crystal; space group; case; functional; result
CrVO3; R-3, #148; double counting: fixed, kelvin: 600; PBEsol+DMFT at 600 K with a fixed double counting, paramagnetic; "DMFT long-time local moment along one axis in the paramagnetic state, maximum over sites 2.9 μB; largest single-axis instantaneous local moment from dynamical mean-field theory 3.06 μB"
LaCrSbO6; C2, #5; double counting: following, kelvin: 600; PBEsol+DMFT at 600 K, paramagnetic; "DMFT long-time local moment along one axis in the paramagnetic state, maximum over sites 2.0 μB; largest single-axis instantaneous local moment from dynamical mean-field theory 2.33 μB"
VIBr2; P-1; double counting: following, kelvin: 600; PBEsol+DMFT at 600 K, paramagnetic; DMFT long-time local moment along one axis in the paramagnetic state, maximum over sites 2.1 μB
CaCuPt2O6; Cmmm, #65; double counting: following, kelvin: 600; PBEsol+DMFT at 600 K, paramagnetic; "DMFT long-time local moment along one axis in the paramagnetic state, maximum over sites 0.8 μB; largest single-axis instantaneous local moment from dynamical mean-field theory 0.92 μB"
MnAs2O4; P21, #4; double counting: following, kelvin: 600; PBEsol+DMFT at 600 K, paramagnetic; "DMFT long-time local moment along one axis in the paramagnetic state, maximum over sites 4.8 μB; largest single-axis instantaneous local moment from dynamical mean-field theory 4.86 μB"
Cu2ZnO3; F222, #22; double counting: following, kelvin: 600; PBEsol+DMFT at 600 K, paramagnetic; "DMFT long-time local moment along one axis in the paramagnetic state, maximum over sites 0.8 μB; largest single-axis instantaneous local moment from dynamical mean-field theory 0.94 μB"
FeTi2O4; C2/c, #15; double counting: fixed, kelvin: 600; PBEsol+DMFT at 600 K with a fixed double counting, paramagnetic; "DMFT long-time local moment along one axis in the paramagnetic state, maximum over sites 3.7 μB; largest single-axis instantaneous local moment from dynamical mean-field theory 3.77 μB"
Tl2NiMnCl6; P4/mmm, #123; double counting: following, kelvin: 600; PBEsol+DMFT at 600 K, paramagnetic; "DMFT long-time local moment along one axis in the paramagnetic state, maximum over sites 4.8 μB; largest single-axis instantaneous local moment from dynamical mean-field theory 4.84 μB"
SrCrTeO6; Cc, #9; double counting: following, kelvin: 600; PBEsol+DMFT at 600 K, paramagnetic; "DMFT long-time local moment along one axis in the paramagnetic state, maximum over sites 2.0 μB; largest single-axis instantaneous local moment from dynamical mean-field theory 2.33 μB"
Ba2NiIrO6; Fm-3m, #225; double counting: following, kelvin: 600; PBEsol+DMFT at 600 K, paramagnetic; "DMFT long-time local moment along one axis in the paramagnetic state, maximum over sites 1.8 μB; largest single-axis instantaneous local moment from dynamical mean-field theory 1.88 μB"
NiFeS4; P21/c, #14; double counting: fixed, kelvin: 600; PBEsol+DMFT at 600 K with a fixed double counting, paramagnetic; "DMFT long-time local moment along one axis in the paramagnetic state, maximum over sites 0.6 μB; largest single-axis instantaneous local moment from dynamical mean-field theory 1.49 μB"
BaNi2F6; Fm-3m; double counting: following, kelvin: 600; PBEsol+DMFT at 600 K, paramagnetic; "DMFT long-time local moment along one axis in the paramagnetic state, maximum over sites 1.9 μB; largest single-axis instantaneous local moment from dynamical mean-field theory 1.95 μB"
LiMnAs; P4/nmm, #129; double counting: fixed, kelvin: 600; PBEsol+DMFT at 600 K with a fixed double counting, paramagnetic; "DMFT long-time local moment along one axis in the paramagnetic state, maximum over sites 3.9 μB; largest single-axis instantaneous local moment from dynamical mean-field theory 4.00 μB"
Ni7O8; Fm-3m, #225; double counting: fixed, kelvin: 1200; PBEsol+DMFT at 1200 K with a fixed double counting, paramagnetic; DMFT long-time local moment along one axis in the paramagnetic state, maximum over sites 1.8 μB
Ca2Cu3O5; Cmmm, #65; double counting: following, kelvin: 600; PBEsol+DMFT at 600 K, paramagnetic; "DMFT long-time local moment along one axis in the paramagnetic state, maximum over sites 0.4 μB; largest single-axis instantaneous local moment from dynamical mean-field theory 0.91 μB"
YTiS3; Cmcm; double counting: fixed, kelvin: 600; PBEsol+DMFT at 600 K with a fixed double counting, paramagnetic; "DMFT long-time local moment along one axis in the paramagnetic state, maximum over sites 0.6 μB; largest single-axis instantaneous local moment from dynamical mean-field theory 1.54 μB"